Computed values

Within linear response in PBEsol, Li2Nb5Pd in P4/nmm is found to have an electron-phonon coupling constant of 0.88. Within r2SCAN+rVV10, PbMgSe2 in R-3m is found to have a magnetic moment per atom of 0.00 μB per atom. The (110) face of monoclinic LuBi3O6 in P2/c was studied in r²SCAN, where its surface energy σ equals 0.54 J/m². Within QSGW with the vertex, trigonal Au2GaAlO4 in P-3m1 is found to have an Eg (QSGW with vertex corrections) of 1.79 eV and a lowest direct QP bandgap (QSGW incl. vertex correction) of 3.37 eV. tetragonal FeCo6Ni3 in P4/mmm was studied in r²SCAN, where its site magnetic moment (max.) equals 2.89 Bohr magnetons, its saturation magnetic polarisation Js equals 1.71 T, its unsigned degree of spin polarisation at EF equals 66 % and its energy advantage of parallel spin alignment over the best alternative arrangement equals 15 meV per magnetic atom. Within HSE06, orthorhombic Be2BPN4 in Pmn2_1 (temperature: 300) is found to have a lattice part of the thermal conductivity parallel to c at room temperature (Boltzmann transport theory, HSE06 hybrid DFT) of 281.77 W/(m K). Mg4ZnS5 in R3m (temperature: 300, grain: 20) was studied in r²SCAN, where its κL,c(300 K) from DFT (r2SCAN) + phonon BTE equals 9.87 W/(m K). The (100) face of sulvanite-type Cu3TaTe4 was studied in r2SCAN+rVV10 (remark: may be polar), where its surface energy σ equals 0.68 J/m².